Calculated properties

PBEsol predicts that Ru: the Ru(0001) surface with 1 N, 1 O, 1 Ru and 1 H added, structure 3b9266 has a net change in energy since the start of 0.03 eV.
band alignment in G0W0 (on r²SCAN's bands) predicts that the (001) facet of tetragonal Al3TlP2S2 (space group I-4m2) has an ionization energy (G0W0) of 5.03 eV and an electron affinity χ at the G_0W_0 level of 2.04 eV.
PET-MAD (on structures that it relaxed, not DFT) predicts that the (102) surface of ThZnSbN (space group P4/nmm) has an activation energy for dissociative chemisorption of NH3(g) (ML potential energies and geometries) of 0.00 eV and a ΔE‡(NH3* dissociation, MLIP//MLIP) of 0.62 eV.
r²SCAN predicts that monoclinic SnNb2Sb3 (space group Cm) has a net spin moment of 0.00 Bohr magnetons per atom.
HSE (33% exact exchange) with charged-cell correction gives GaP–GaAs alloy (35% GaAs) doped with Zn to 10^19.3 cm⁻³ and grown at 1000 °C at anion share 0.45 an acceptor energy level of 0.0391 eV.
PBEsol predicts that orthorhombic Cu4Ca3Ge4 (space group Immm) has a formation energy from the elements of -0.43 eV atom⁻¹.
r²SCAN gives rhombohedral TaAlMg2O6 (space group R3) a volume of 10.1 A^3/atom.
DD-r²SCANH with spin-orbit coupling gives Na2SnO2 (space group C2/m) a DD-r²SCANH direct–fundamental gap difference E_g,dir − E_g of 0.55 eV.